r²SCAN+rVV10 gives PdFe4Nb (F-43m) a N(E) within ~0.4 eV of EF of 0.699 states/eV per atom, a spin polarization P close to the Fermi level of -44.13 % and a highest spin moment of any atom of 2.613 μ_B.
r²SCAN+D3(BJ)-ATM predicts that a neutral vacancy on the Y sublattice (VY) (site 2 of 3) in HfY5N6 (C2/m) (36-site supercell) has a N(E) within ~0.4 eV of EF of 0.028 states/eV per atom.
hybrid DFT (HSE06) gives substitutional Pb on the Al site (PbAl) in Al2Co2Si (P-3m1) (1 of 12 replaced) a N(E) within ~0.4 eV of EF of 0.406 states/eV per atom.
DFT (PBEsol) gives substitutional Hf on the Ti site (Hf_Ti) (next to 1 Ti, 12 V and 3 Zr) in V8Ti3Zr (P3m1) (1 of 9 replaced) a N(E) within ~0.4 eV of EF of 1.642 states/eV per atom.
DFT (r2SCAN) gives substitutional Hf on the Ga site (HfGa) in Heusler GaCo2Fe (1 of 8 replaced) a N(E) within ~0.4 eV of EF of 0.427 states/eV per atom, a spin polarization P close to the Fermi level of -13.02 %, a total spin moment per cell of 41.56 μ_B and a highest spin moment of any atom of 3.022 μ_B.
optB86b-vdW predicts that a neutral Sb-on-Co antisite in Co4SnSb12 (Im-3) (34-atom cell) has a N(E) within ~0.4 eV of EF of 0.447 states/eV per atom.
HSEsol predicts that a neutral Pd interstitial in PdNi3Se6 (R3) (30-atom cell) has a N(E) within ~0.4 eV of EF of 0.445 states/eV per atom.
r²SCAN+SOC predicts that substitutional P on the Se site (PSe) (site 4 of 4) in a sheet of TaZr3Se8 (doped with 12.5% phosphorus) has a N(E) within ~0.4 eV of EF of 0.145 states/eV per atom.
DFT (r2SCAN) gives substitutional Re on the Hf site (ReHf) in rock-salt hafnium carbide (1 of 16 replaced) a N(E) within ~0.4 eV of EF of 0.252 states/eV per atom.
r²SCAN+SOC gives molybdenum monoboride (Pnma) a N(E) within ~0.4 eV of EF of 0.504 states/eV per atom.
r²SCAN-L predicts that substitutional Ir on the Pt site (IrPt) in AgPt2Zr (I4/mmm) (1 of 16 replaced) has a N(E) within ~0.4 eV of EF of 0.375 states/eV per atom.
vdW-DF2 gives a neutral Ga vacancy (12-fold site) in UFeGa5 (P4/mmm) (28-atom cell) a N(E) within ~0.4 eV of EF of 0.953 states/eV per atom, a spin polarization P close to the Fermi level of 23.22 %, a total spin moment per cell of 6.008 μ_B and a highest spin moment of any atom of 1.623 μ_B.
rev-vdW-DF2 predicts that ruthenium dioxide (P4_2/mnm) has a N(E) within ~0.4 eV of EF of 0.680 states/eV per atom.
DFT (r2SCAN) predicts that a neutral vacancy on the Ti sublattice (VTi) in CuCo3TaTi (R3m) (24-site supercell) has a N(E) within ~0.4 eV of EF of 0.975 states/eV per atom, a spin polarization P close to the Fermi level of -10.50 %, a total spin moment per cell of 12.18 μ_B and a highest spin moment of any atom of 1.575 μ_B.
DFT (PBEsol) gives substitutional Br on the Se site (BrSe) (site 2 of 4) in Ti3Te2Se2 (Pm) (doped with 25% bromine) a N(E) within ~0.4 eV of EF of 0.634 states/eV per atom.
hybrid DFT (HSE06) gives Cu substituting for Ru in VRuCoSi3 (R3m) (1 in 4) a N(E) within ~0.4 eV of EF of 0.365 states/eV per atom.